r²SCAN on HSE06 geometries run on β-Ga2O3 (C2/m), Nb on Ga's site, charge +1, spin 1/2, on the Ga site with 6 O at a mean 2.00 Å, about Cs symmetry, nucleus: Ga with 4 O at 1.82 to 1.85 Å, 3.35 Å from the atom with the most spin, mean of 2 alike finished: ⁶⁹Ga quadrupole coupling constant = 16.1 MHz, Voronoi atomic spin population ρ = 0.006 electrons
PBEsol on HSE06 geometries run on gallium nitride, Zn–Zn complex (Zn_Ga–Zn_Ga), charge 0, spin 1, about Cs symmetry, nucleus: Ga with 4 N at 1.93 to 1.94 Å, 1.93 Å from the atom with the most spin (remark: probably depends on the cell's size) finished: ⁶⁹Ga quadrupole coupling constant = 3.21 MHz, Voronoi atomic spin population ρ = 0.003 electrons